transition-state theory on optB88-vdW//r²SCAN+rVV10 predicts that the reaction SiH(NMe2)3 → Si(NMe2)3* + H* (SiH(NMe2)3 = tris(dimethylamino)silane) at a full inhibitor layer of butanethiol (bound by BuSH → C4H9S* + ½ H2; 6.1 per nm²), less one molecule per cell, on bare Cu(111) (1.48 nm² cell, gas at 10 Pa) (remark: not checked against measurements; a surface atom is drawn up, over an unknown barrier; from a constrained structure, not a true saddle; the final products' energy is unknown; with estimated vibrations) has a log10 of the net rate per site in s⁻¹, ignoring competing reactions (150 °C) of -31.4, a log10 of the net rate per site in s⁻¹, ignoring competing reactions (250 °C) of -25.8 and a log10 of the net rate per site in s⁻¹, ignoring competing reactions (350 °C) of -22.0. transition-state theory on r²SCAN+rVV10 gives the reaction Ru(tmm)(CO)3 → Ru(tmm)(CO)2* + CO* (Ru(tmm)(CO)3 = tricarbonyl(trimethylenemethane)ruthenium) at a full inhibitor layer of pentanenitrile (bound by BuCN → C5H8N* + ½ H2; 2.8 per nm²) on clean TiN (100) facet (10 Pa gas pressure, 1.78 nm² cell) (remark: not checked against measurements; from a constrained structure, not a true saddle; its electronic state is in doubt; the product can fall back, so it assumes a further step that takes 1 s; with estimated vibrations) a log10 of the net rate per site in s⁻¹, ignoring competing reactions (150 °C) of -10.3, a log10 of the net rate per site in s⁻¹, ignoring competing reactions (250 °C) of -10.9 and a log10 of the net rate per site in s⁻¹, ignoring competing reactions (350 °C) of -11.3. transition-state theory on r²SCAN+rVV10 predicts that the reaction MoCl4* + H2 → MoHCl3* + HCl on amorphous WO3 with 4.1 OH per nm² (a model of tungsten's native oxide), carrying the product of O-H* + MoCl5 → O-MoCl4* + HCl (1.46 nm² cell, gas at 10 Pa) (remark: not checked against measurements; one patch of a glass that a learned potential made; the precursor's own reaction is doubtful) has a log10 of the net rate per site in s⁻¹, ignoring competing reactions (150 °C) of -8.6, a log10 of the net rate per site in s⁻¹, ignoring competing reactions (250 °C) of -6.4, a log10 of the net rate per site in s⁻¹, ignoring competing reactions (350 °C) of -4.9 and a log10 of the net rate per site in s⁻¹, ignoring competing reactions (450 °C) of -3.8. transition-state theory on HSE06-D3(BJ)//r²SCAN+rVV10 gives the reaction O-H* + Mo(PhEt)2 → O-Mo(PhEt)(PhEt·H)* (Mo(PhEt)2 = bis(ethylbenzene)molybdenum) on dried a-SiO2 with strained, exposed Si sites and 1.4 free OH/nm² (10 Pa gas pressure, 1.45 nm² cell) (remark: r2SCAN+rVV10 missed its lab check on sticking probabilities; a lower path may exist; one patch of a glass that a learned potential made; the product can fall back, so it assumes a further step that takes 1 s; the slab has a lower form; with estimated vibrations) a log10 of the net rate per site in s⁻¹, ignoring competing reactions (150 °C) of -9.5, a log10 of the net rate per site in s⁻¹, ignoring competing reactions (250 °C) of -10.1, a log10 of the net rate per site in s⁻¹, ignoring competing reactions (350 °C) of -10.7 and a log10 of the net rate per site in s⁻¹, ignoring competing reactions (450 °C) of -11.2. transition-state theory on ωB97M-V//r²SCAN+rVV10 predicts that the reaction C6H15Si* + H2 → C6H16Si + H* at a full inhibitor layer of butyl(dimethylamino)dimethylsilane (bound by SiMe2(nBu)(NMe2) + H* → SiC6H15* + C2H7N; 2.7 per nm²) on amorphous Al2O3 with 7.2 OH per nm² (1.11 nm² cell, gas at 10 Pa) (remark: r2SCAN+rVV10 missed its lab check on layers' densities and losses; one patch of a glass that a learned potential made; the slab has a lower form; with estimated vibrations) has a log10 of the net rate per site in s⁻¹, ignoring competing reactions (150 °C) of -25.6, a log10 of the net rate per site in s⁻¹, ignoring competing reactions (250 °C) of -20.2, a log10 of the net rate per site in s⁻¹, ignoring competing reactions (350 °C) of -16.6 and a log10 of the net rate per site in s⁻¹, ignoring competing reactions (450 °C) of -14.0. transition-state theory on r²SCAN+rVV10 gives the reaction [C5H7O2]* + Ru(tmm)(CO)3 → [C5H7O2]Ru(tmm)(CO)2* + CO (Ru(tmm)(CO)3 = tricarbonyl(trimethylenemethane)ruthenium) at a full inhibitor layer of acetylacetone (enol) (bound by Hacac → C5H7O2* + ½ H2; 2.7 per nm²) on bare W(110) (1.48 nm² cell, gas at 10 Pa) (remark: not checked against measurements; a higher saddle may lie on the way; from a constrained structure, not a true saddle; the product can fall back, so it assumes a further step that takes 1 s; the top may be a constrained point on the way into the layer; with estimated vibrations) a log10 of the net rate per site in s⁻¹, ignoring competing reactions (150 °C) of -26.5, a log10 of the net rate per site in s⁻¹, ignoring competing reactions (250 °C) of -22.1 and a log10 of the net rate per site in s⁻¹, ignoring competing reactions (350 °C) of -19.6. transition-state theory on ωB97M-V//r²SCAN+rVV10 predicts that the reaction Hf(NMe2)4 → HfC8H24N4(H)* (in which the surface's O-H bond parts, with what it took from the surface in brackets; Hf(NMe2)4 = tetrakis(dimethylamido)hafnium) at a full inhibitor layer of 1-hexyne (bound by BuCCH + OH* → C6H9* + H2O; 5.0 per nm²) on a-HfO2 (6.7 OH/nm²) (10 Pa gas pressure, 1.19 nm² cell) (remark: not checked against measurements; a higher saddle may lie on the way; a product has no bond to the surface, and might desorb; an unconfirmed saddle; one patch of a glass that a learned potential made; the inhibitors move aside, over an unknown barrier; the product can fall back, so it assumes a further step that takes 1 s; with estimated vibrations) has a log10 of the net rate per site in s⁻¹, ignoring competing reactions (150 °C) of -40.5, a log10 of the net rate per site in s⁻¹, ignoring competing reactions (250 °C) of -36.7 and a log10 of the net rate per site in s⁻¹, ignoring competing reactions (350 °C) of -34.2. transition-state theory on rev-vdW-DF2//r²SCAN+rVV10 predicts that the reaction Si-H* + Ru(EtCp)2 → Si-Ru(EtCp)* + EtCpH (Ru(EtCp)2 = bis(ethylcyclopentadienyl)ruthenium) at a full inhibitor layer of butanethiol (bound by BuSH + NH2* → C4H9S* + NH3; 3.4 per nm²), less one molecule per cell, on Si(100)-(2×1), with one NH2 and one H on each dimer, and every NH2 on the same side of the row (1.18 nm² cell, gas at 10 Pa) (remark: not checked against measurements; a spectator ligand has slipped on or left its metal; an unconfirmed saddle; crowded by its periodic images; its electronic state is in doubt; the separated products may be too high; with estimated vibrations) has a log10 of the net rate per site in s⁻¹, ignoring competing reactions (150 °C) of -19.9, a log10 of the net rate per site in s⁻¹, ignoring competing reactions (250 °C) of -16.7 and a log10 of the net rate per site in s⁻¹, ignoring competing reactions (350 °C) of -14.6.